{"compound": "IrScSrO6", "space_group": "P312, trigonal", "method": "DFT-r2SCAN", "DOS(E_F) [per eV per atom]": 0.52}
{"compound": "In2ZnAg", "space_group": "Amm2, orthorhombic", "method": "DFT-r2SCAN", "DOS(E_F) [per eV per atom]": 0.30}
{"compound": "GaInZnPd", "space_group": "I4mm, tetragonal", "method": "DFT-r2SCAN", "DOS(E_F) [per eV per atom]": 0.37}
{"compound": "Zn2La", "space_group": "Fd-3m, cubic", "method": "DFT-r2SCAN", "DOS(E_F) [per eV per atom]": 0.41}
{"compound": "Co2Zr3Ge4", "space_group": "C2/m, monoclinic", "method": "DFT-r2SCAN", "DOS(E_F) [per eV per atom]": 0.26}
{"compound": "GaAu4Ge", "space_group": "P4/mmm, tetragonal", "method": "DFT-r2SCAN", "DOS(E_F) [per eV per atom]": 0.34}
{"compound": "MoWV2C3", "space_group": "Cm, monoclinic", "method": "DFT-r2SCAN", "DOS(E_F) [per eV per atom]": 0.50}
{"compound": "IrZr2Si", "space_group": "Amm2, orthorhombic", "method": "DFT-r2SCAN", "DOS(E_F) [per eV per atom]": 0.69}
{"compound": "Sr2Au3Al5", "space_group": "Ibam", "method": "DFT-r2SCAN", "DOS(E_F) [per eV per atom]": 0.39}
{"compound": "PtMnSi", "space_group": "Pnma, orthorhombic", "method": "DFT-r2SCAN", "DOS(E_F) [per eV per atom]": 0.40}
{"compound": "Au2PdMg", "space_group": "P4/mmm, tetragonal", "method": "DFT-r2SCAN", "DOS(E_F) [per eV per atom]": 0.19}
{"compound": "Al3La", "space_group": "P6_3/mmc, hexagonal", "method": "DFT-r2SCAN", "DOS(E_F) [per eV per atom]": 0.47}
{"compound": "GaIrNi2", "space_group": "P4/mmm, tetragonal", "method": "DFT-r2SCAN", "DOS(E_F) [per eV per atom]": 0.69}
{"compound": "SnAl4Zn3Ba2", "space_group": "P-4m2, tetragonal", "method": "DFT-r2SCAN", "DOS(E_F) [per eV per atom]": 0.37}
{"compound": "Al5Pt3Si", "space_group": "C2/c, monoclinic", "method": "DFT-r2SCAN", "DOS(E_F) [per eV per atom]": 0.36}
{"compound": "Ni5Ti3", "space_group": "Ibam, orthorhombic", "method": "DFT-r2SCAN", "DOS(E_F) [per eV per atom]": 0.59}
{"compound": "Sr3Pt2Au", "space_group": "Cmmm", "method": "DFT-r2SCAN", "DOS(E_F) [per eV per atom]": 0.34}
{"compound": "ZnY4S2", "space_group": "Cmcm, orthorhombic", "method": "DFT-r2SCAN", "DOS(E_F) [per eV per atom]": 0.74}
{"compound": "GaCo2Zr2", "space_group": "Immm, orthorhombic", "method": "DFT-r2SCAN", "DOS(E_F) [per eV per atom]": 0.67}
{"compound": "TaCo2Ru", "space_group": "P4/mmm", "method": "DFT-r2SCAN", "DOS(E_F) [per eV per atom]": 0.55}
{"compound": "ZnNiY4", "space_group": "F-43m, cubic", "method": "DFT-r2SCAN", "DOS(E_F) [per eV per atom]": 0.84}
{"compound": "Mn11Cu7O24", "space_group": "P1, triclinic", "method": "r²SCAN+U", "DOS(E_F) [per eV per atom]": 0.059}
{"compound": "PuEuF6", "space_group": "R-3m, rhombohedral", "method": "r²SCAN+U", "DOS(E_F) [per eV per atom]": 1.02}
{"compound": "PdTaHf2", "space_group": "P4/mmm, tetragonal", "method": "DFT-r2SCAN", "DOS(E_F) [per eV per atom]": 0.67}
{"compound": "Sn4AuSb", "space_group": "Cmcm, orthorhombic", "method": "DFT-r2SCAN", "DOS(E_F) [per eV per atom]": 0.43}
{"compound": "MnNi6Pt12", "space_group": "R-3", "method": "DFT-r2SCAN", "DOS(E_F) [per eV per atom]": 0.93}
{"compound": "Ga3AgY", "space_group": "I4mm, tetragonal", "method": "DFT-r2SCAN", "DOS(E_F) [per eV per atom]": 0.15}
{"compound": "Ir3Ge2", "space_group": "Cmcm", "method": "DFT-r2SCAN", "DOS(E_F) [per eV per atom]": 0.30}
{"compound": "Pt2FeW", "space_group": "Pmmm, orthorhombic", "method": "DFT-r2SCAN", "DOS(E_F) [per eV per atom]": 0.54}
{"compound": "NbFe2", "space_group": "Fd-3m", "method": "DFT-r2SCAN", "DOS(E_F) [per eV per atom]": 1.07}
{"compound": "FeMnTi", "space_group": "Imma, orthorhombic", "method": "DFT-r2SCAN", "DOS(E_F) [per eV per atom]": 0.64}
{"compound": "Sr2ZnIn2", "space_group": "C2/m", "method": "DFT-r2SCAN", "DOS(E_F) [per eV per atom]": 0.69}